When the reaction MoO2Cl2 → MoO2Cl2* (between the inhibitors) at a full inhibitor layer of butanoic acid (bound by nPrCOOH → C4H7O* + O* + ½ H2; 3.9 per nm²) on clean Mo(110) (A = 1.54 nm² per cell) is calculated with optB88-vdW//r2SCAN+rVV10 (remark: not checked against measurements; the inhibitors move aside, over an unknown barrier), the reaction energy to the adsorbed products, relative to the separated reactants is -2.02 eV.
When the reaction O-H* + MoCl5 → O-MoCl4* + HCl on α-cristobalite SiO2(101) with 4.9 single silanols per nm² (1.63 nm² cell) is calculated with optB88-vdW//r2SCAN+rVV10 (remark: not checked against measurements), the reaction energy to the adsorbed products, relative to the separated reactants is -1.07 eV, the reaction energy including product desorption, relative to the separated reactants is -0.62 eV and the byproduct desorption energy, E_des is 0.45 eV.